crystal	system	theory	remark	result
amorphous Ga-Zn oxide (Ga:Zn = 2:1)	O atom (bonded to 2 Ga and 1 Zn; 3.67 Å from the defect) at an O vacancy with one H 2.8 Å away (charge -1; as H on metal; the missing O was bonded to 2 Ga and 1 Zn; the metals nearest to the vacant site are Ga at 1.5 Å, Ga at 1.5 Å, Zn at 2.6 Å, Ga at 3.5 Å and Zn at 3.5 Å)	HSE06 on r2SCAN geometries	such values missed their lab check; a learned potential made the glass; metals trap two of the electrons	¹⁷O quadrupole coupling constant (C_Q) 4.39 MHz
thermal ALD of Cu on Cu(111) from Cu(hfac)2, then CH3CH2I, then H2	doses: 10 Pa for 2 s then 100 Pa for 10 s then 100 Pa for 10 s, with 5 s purges, hfac: hexafluoroacetylacetonate	a mean-field microkinetic model on RPBE//rev-vdW-DF2 (worse than guessing on published processes)	this model missed its lab check; the precursor already loosens a ligand as it lands; the model has no sink for the precursor's carbon, so any that stays limits growth; no growth of Cu; that may be false, as this functional puts deposition too far uphill	net Cu atom uptake per ALD cycle at 100 °C 0.00 atoms/nm²; net Cu atom uptake per ALD cycle at 200 °C 0.00 atoms/nm²; net Cu atom uptake per ALD cycle at 300 °C -0.040 atoms/nm²
a free-standing (010) film of 6 cation layers cut from polar orthorhombic (Pca21) HfO2	polar axis c, 2×1 cell, bare, doped with 1 La for Hf and 1 interstitial H per 53 Å² cell, dopants in the second cation layer at the face with the higher vacuum level before doping	PBEsol on r2SCAN+rVV10 geometries	not checked against measurements	dopant formation energy with H2O and hexagonal La2O3 as sources and monoclinic HfO2 as sink -0.935 eV per La; dopant-induced change in the vacuum energy difference across the slab (surface with higher E_vac before doping minus the opposite surface) -0.02 eV
β-Si3N4(0001) with NH2 at 6.0 × 10¹⁴ cm⁻² and NH at 6.0 × 10¹⁴ cm⁻²	reaction N-H* + N-B(NH2)2* → (N)2B(NH2)* + NH3 (condensation; following N-H* + BCl3 → N-BCl2* + HCl and then N-BCl2* + NH3 → N-BCl(NH2)* + HCl and then N-BCl(NH2)* + NH3 → N-B(NH2)2* + HCl; the grafted B is bonded to one NH of the surface), 1.50 nm² supercell	r2SCAN+rVV10	-	zero-point correction to the reaction energy to the separated products -0.08 eV
amorphous In-Ga-Zn-O (In:Ga:Zn = 2:1:3)	O atom (neighbours Zn at 1.98 Å (which has 3 O), In at 2.09 Å (5 O), In at 2.18 Å (6 O), In at 2.18 Å (4 O); 2.59 Å from the defect) at an O vacancy holding one H (charge +1; as H on metal; the missing O was bonded to 2 In and 2 Zn; nearest metals Zn at 1.8 Å, In at 2.0 Å, In at 2.5 Å, Zn at 2.7 Å and In at 3.5 Å)	HSE06 on r2SCAN geometries	such values missed their lab check; a learned potential made the glass	¹⁷O quadrupole coupling constant (C_Q) -1.71 MHz; ηQ 0.54
adsorbate-free W(110)	C atom (in C5H13O2Si; bonded to 2 H and 2 C) of reacted Si(nPr)(OMe)3 (split into C5H13O2Si (on W) and CH3O (on W)), adsorbed at a surface density of 0.67 × 10¹⁴ per cm²	r2SCAN ΔSCF on r2SCAN+rVV10 geometries	not checked against measurements; other products may be lower; a charge-transfer final state, so the main line may lie higher	core-level C 1s binding-energy shift (relative to C bonded to 2 H and 2 C in gaseous Si(nPr)(OMe)3, after adding the adsorbate-free surface's work function) -0.71 eV; final-state (screening) part of the C 1s shift (relative to C bonded to 2 H and 2 C in gaseous Si(nPr)(OMe)3, after adding the adsorbate-free surface's work function) -1.60 eV
hydroxylated cubic bixbyite In2O3(111) (3.4 bridging OH/nm²)	C atom (in C9H21O3Ti; bonded to 3 H and C; one of 6 alike) of the adsorbed product of the step O-H* + Ti(OiPr)4 → O-Ti(OiPr)3* + iPrOH, adsorbed at a surface density of 0.56 × 10¹⁴ per cm²	r2SCAN ΔSCF on r2SCAN+rVV10 geometries	its lab check passed, but had no case like this; the product may have lower forms	EB(C 1s) (adsorbate-free surface E_vac = 0, calibrated to one experimental line) 289.39 eV
TiSi2(111) surface reaction Si3H8* → SiH3SiHSiH3* + H* (C54 structure, Si-terminated slab, 5.9 at./nm² of preadsorbed I)	surface cell area 1.36 nm²	harmonic transition-state theory on RPBE//rev-vdW-DF2	it may split as it lands; the layer has a lower arrangement that the search missed; the reactant is unbound in this method, so this means little	log₁₀ of the forward rate constant kf (s⁻¹) at 200 °C -6.9; log₁₀ of the forward rate constant kf (s⁻¹) at 300 °C -3.8; log₁₀ of the forward rate constant kf (s⁻¹) at 400 °C -1.5
SiH2I2* → SiH2I* + I* on CoSi2(111), Si-terminated, 6.3 CH2CHCH2 nm⁻² precoverage	surface cell area 1.12 nm²	rev-vdW-DF2	this method missed its lab check on clean surfaces' barriers; the surface itself rearranges; the layer rearranges into a higher form than its reference, and a lower one may exist; the search may have missed a lower arrangement of the layer; a lower path may have been missed; no saddle, and the path may rise further	energy of the highest point on the proposed reaction path with respect to the isolated adsorbed products 0.69 eV
rutile (O2Ti)	Pt_Ti defect, total magnetic moment 0 μB for q = 0 and 1 μB for q = -1	hybrid DFT (HSE06)	depends on the cell's size	mass-weighted atomic displacement between the relaxed 0 and -1 charge states 2.26 amu^½ Å; peak atomic displacement for the 0/-1 charge-state pair 0.12 Å
gaseous In(CH2tBu)Cl2	name: dichloro(neopentyl)indium	G0W0@ωB97X-D3(BJ)//ωB97X-D3(BJ)	-	BE of occupied level 1 (levels counted from the highest, degeneracies grouped) 10.2 eV
the aqueous equilibrium [Ag(C2O4)(H2O)2]⁻ + C2O4²⁻ ⇌ [Ag(C2O4)2]³⁻ + 2 H2O	ligand, in any protonation state: oxalate	PBE0-D3(BJ)/SMD//B3LYP-D4 with no outer waters	the same calculation in ωB97M-V/SMD missed its lab check; the method's mean absolute error on like measurements is 10.0 log units	log10 of the association constant at 25 °C 4.1
(0001) face of ruthenium with 25% of its hcp hollows filled by oxygen in a 2×2 superstructure	N atom (bonded to 2 C and Hf; one of 2 alike) of intact adsorbed Hf(NEtMe)4, adsorbed at a surface density of 0.57 × 10¹⁴ per cm²	PBEsol ΔSCF on r2SCAN+rVV10 geometries	not checked against measurements	core-level N 1s binding-energy shift (relative to N bonded to 2 C and Hf in gaseous Hf(NEtMe)4, after adding the adsorbate-free surface's work function) 0.36 eV
argutite (GeO2)	Os_Ge defect, charge +1, spin 3/2, about D2h symmetry, nucleus: O with 2 Ge at 1.90 to 1.95 Å and 1 Os at 1.93 Å, 1.93 Å from the atom with the most spin, mean of 4 alike	hybrid DFT (HSE06)	the ground state is unsure	¹⁷O isotropic hyperfine coupling constant -3.14 MHz; A_dip(¹⁷O) (A∥ = A_iso + 2A_dip) -5.61 MHz; oxygen-17 quadrupole coupling constant (QCC) 6.62 MHz; quadrupolar asymmetry parameter ηQ 0.11; site spin magnetisation (Voronoi-cell integration) 0.142 electrons; integrated s spin density inside the atomic PAW sphere 0.002 electrons
a-HfO2 terminated by OH at an areal density of 6.7 nm⁻²	band of the antisymmetric Hf-O stretch of O bonded to two Hf (mixed with the antisymmetric Hf-O stretch of OH bonded to two Hf; one mode per cell) at the reacting site after the step O-H* + O-HfCl3* → (O)2HfCl2* + HCl (earlier: HfCl4 binds at O-H and loses Cl as HCl), cell area 1.2 nm²	r2SCAN+rVV10	one small patch, and a learned potential made the glass; the product may have lower forms	average length of the bonds undergoing the stretching vibration 1.947 Å; axial component of the bond's Cartesian interatomic force constant 17.6 eV/Å²; share of the assigned vibration in the band 63 %
AlN	Cr_Al defect, total magnetic moment 3 μB for q = 0 and 4 μB for q = -1	DD-r2SCAN	such values missed their lab check	vertical optical emission energy, conduction band to defect, charge 0 before capture 1.74 eV; E_abs for electron photoemission to the conduction band from q = -1 (vertical) 3.46 eV; vertical emission energy for radiative hole capture at charge state -1 3.19 eV; optical ionization energy (vertical) for hole detrapping from charge 0 4.91 eV
amorphous In-Ga-Zn oxide (In:Ga:Zn = 1:4:1)	O atom (neighbours Ga at 1.85 Å (which has 4 O), Ga at 1.86 Å (4 O), Ga at 1.97 Å (5 O)), defect-free, quenched sample 2, 1 eV broadening, energy scale calibrated to ZnO's measured peak	r2SCAN with a full core hole	such values missed their lab check; a learned potential made the glass	O K-edge absorption threshold (taken at a cross-section of 0.25 Mb) 532.29 eV; E_centroid (O K-edge XAS, 528–548 eV) 539.00 eV; O K-edge XANES peak energy (peak 1 of 3) 534.9 eV; energy of the 2nd of 3 peaks in the O K-edge XANES 539.0 eV; O K-edge absorption peak energy (3rd of 3 peaks) 541.2 eV
elementary step CH3NCH* → CH3N* + CH* over Al/Cu-terminated CuAl2(101) (θ phase)	-	optB88-vdW//rev-vdW-DF2	not checked against measurements	ΔrE for separately adsorbed species -0.30 eV
HN(CH3)2 on the bare (100) surface of TiC	molecular adsorption, coverage 0.82 nm⁻²	rev-vdW-DF2	the same calculation in r2SCAN+rVV10 missed its lab check	E_ads (negative for stable adsorption) -1.05 eV
InP	Ru_In defect, total magnetic moment 0 μB for q = +1 and 1 μB for q = 0	DFT (r2SCAN)	such values missed their lab check	PL FWHM (0 K, electron capture, initial charge +1) 0.13 eV; emission bandwidth at 0 K for hole capture by a center of charge 0 0.13 eV
a-SiO2 terminated by OH at an areal density of 4.1 nm⁻²	band of the Si-O stretch of O bonded to Hf and Si (the lower in wavenumber of 2 such; one mode per cell) at the reacting site after the step O-H* + O-Hf(OH)3* → (O)2Hf(OH)2* + H2O (earlier: HfCl4 binds at O-H and loses Cl as HCl, then H2O replaces the grafted group's Cl with OH, releasing HCl (three times)), cell area 1.5 nm²	rev-vdW-DF2	not checked against measurements; one small patch, and a learned potential made the glass; the product may have lower forms	IR intensity per cell from the dynamic dipole normal to the surface 20 km/mol
V_O defect in the interface region of HfO2 on Ge(001)	1.2 Å into the amorphous HfO2 from interface 1, the upper (001) face of Ge against HfO2, at a site bonded to 1 Ge + 1 Hf	hybrid DFT (HSE06)	one site in one model; one charge is only metastable; includes a wider rearrangement of the stack; the defect moves or rebonds away from this site; not converged with the cell's size; a lower structure may be missing; this method missed its lab check; includes rebonding	ΔQ between the relaxed geometries of charge states +2 and 0 23.4 amu^½ Å
HfF4(-111)	reaction Hf* + 4 F* + 3 HCl(g) → Hf vacancy + HfFCl3(g) + 3 HF(g) at a top Hf atom (originally bonded to 6 F), 1.78 nm² cell	rev-vdW-DF2//r2SCAN+rVV10	r2SCAN+rVV10 missed its lab check on which materials etch	energy change of the overall reaction per etched atom 2.98 eV
amorphous In-Ga-Zn-O (In:Ga:Zn = 4:1:1)	O atom (bonded to 1 In and 2 Zn; 3.13 Å from the defect) at an O vacancy holding one H (charge -1; as H on metal; the missing O was bonded to 2 In, 1 Ga and 1 Zn; nearest metals In at 1.7 Å, Ga at 1.8 Å, Zn at 2.3 Å, In at 2.5 Å and Zn at 3.8 Å)	HSE06 on r2SCAN geometries	such values missed their lab check; a learned potential made the glass; metals trap two of the electrons, and in HSE06 such forms are almost never as stable as charge +1	¹⁷O quadrupole coupling constant (C_Q) 5.38 MHz
clean Cu2O(111)	C atom (in C4H10AlO; bonded to H, O and 2 C) of reacted AlMe2(OiPr) (split into C4H10AlO (on Cu and O) and CH3 (on O)), adsorbed at a surface density of 0.81 × 10¹⁴ per cm²	r2SCAN on r2SCAN+rVV10 geometries	another termination may be more stable; the surface is metastable, as it has a lower form; includes a rearrangement of the slab; other products may be lower	Bader atomic charge q(C) in the electronic ground state 0.69 e; final-state partial charge on C from Bader analysis, including the charge of the core hole -0.46 e; Bader electrons gained by the adsorbate upon core-hole creation (overestimates the charge transfer) 0.18
near-interface Ge vacancy, SiO2 on relaxed (001) Si0.25Ge0.75	4.7 Å into the Si0.25Ge0.75 from interface 2, site bonded to 3 Ge + 1 Si, EF at the Si0.25Ge0.75 VBM, vs. Ge	HISS	one site in one model; includes a wider rearrangement of the stack; not checked against measurements	E^f (q = 0) 3.83 eV
polar o-ZrO2 co-doped on the cation sublattice with Sc (6.25%) and V (6.25%)	0 GPa, one Zr28Sc2V2O64 quasirandom supercell, spatially uniform +P to −P switching, tetragonal pathway	r2SCAN+rVV10	not checked against measurements	energy difference between the reversed and initial states at fixed dopant positions 0.5 meV per formula unit; c-axis spontaneous polarization, half the polarization change on switching 41.9 μC/cm2
individual Mn atom on the (111) surface of Pt	-	transition-state theory on r2SCAN+rVV10	this method missed its lab check on barriers	Γ_hop per path in the easiest direction at 25 °C 5.9e+09 s⁻¹; Γ_hop per path in the easiest direction at 100 °C 2e+10 s⁻¹; Γ_hop per path in the easiest direction at 250 °C 8e+10 s⁻¹
Zn segregated at the fcc Al Σ5 (310)[001] symmetric tilt GB	boundary loaded with 0.99 solute atoms per nm²	RPBE	the same calculation in r2SCAN missed its lab check	strongest-binding-site segregation energy, relative to the most stable site in bulk Al (negative if bound) -0.13 eV
free-standing rutile (P42/mnm) TiO2(110) slab with 6 cation layers	p(2×1), clean surfaces, 2 substitutional Al at Ti sites with 1 O vacancy per 38 Å² cell, dopants in the surface cation layer	one-shot HSE06 on r2SCAN+rVV10 orbitals and geometries	not checked against measurements; one-shot gaps come out too wide in this compound; the k-mesh can miss a band edge	EA (surface nearest the dopants) 3.97 eV; electron affinity (EA) at the face farther from the dopants 4.37 eV; theoretical bandgap energy (counting any surface states) 3.94 eV
the gas-phase oxidative addition Co(CH2CHCH2)(CO)2 + CH3OH → CoH(CH2CHCH2)(CH3O)(CO)2	-	ωB97X-D3(BJ)	a species has a lower, rearranged form; the path may end in a higher isomer of the product	ΔrS(298 K, 1 bar) -174.0 J/(mol K); zero-point vibrational energy contribution to the heat of reaction 0.3 kJ/mol
β-Ga2O3	Ca_Ga–Hf_Ga, most favourable atomic arrangement for each defect charge	HSEsol	the supercell may bias an open shell's anisotropy; not checked against measurements	lowest eigenvalue of the elastic dipole tensor in charge state +1, with the Fermi level at the VBM (positive for lattice expansion) 16.1 eV; intermediate principal value of the elastic dipole tensor (positive = expansive) for charge state +1, Fermi level at the VBM 22.8 eV; highest principal component of the elastic dipole tensor, P_max (charge state +1, Fermi level at the valence band maximum, positive for expansion of the host) 26.4 eV